Calculated properties

Within rMS-RPBEl, a Co atom occupying a Rh lattice site (site 4 of 4) in W2Rh9Zn (P4/mmm) (5.56% Co doping) is found to have a density of states within about 0.4 eV of the Fermi energy of 0.730 states/eV per atom.
Pb4SSeTe2 (C2/m) was studied in GGA-PBEsol, where its compression modulus equals 50 GPa.
Within r²SCAN, the (010) surface plane of Sc2Mn2Ga2C (C2/m) (6.6 Å thick layer) is found to have a work function of 3.65 eV.
Within r2SCAN+rVV10, Pd2AsSe (P21/c) is found to have a density of states within about 0.4 eV of the Fermi energy of 0.457 states/eV per atom.
The (10-10) surface of Ta2CoAl3 (P63/mmc) (13.2 Å film) was studied in EAM (force field), where its surface energy σ equals 1.42 J m-2.
A (110) film of Fe5O8 (thickness ≈ 10 Å, S substituted for the outermost O) was studied in GGA-PBEsol, where its average nearest-neighbor distance equals 1.900 angstrom, its distance between the outermost atomic planes equals 9.733 angstrom and its first-neighbor distance from a substitutional site to the film's host atoms equals 2.163 angstrom.
Within r2SCAN+SOC, a neutral Ta-site vacancy in Ta2PdSe6 (C2/m) (27-atom supercell, referenced to the pure elements) (remark: doubtful: it includes the strain energy of another functional's geometry) is found to have a formation enthalpy of 5.45 eV.
A Mg atom occupying a Nb lattice site in Heusler NbRu2Al (1 in every 8 substituted) was studied in SCAN, where its density of states within about 0.4 eV of the Fermi energy equals 0.418 states/eV per atom.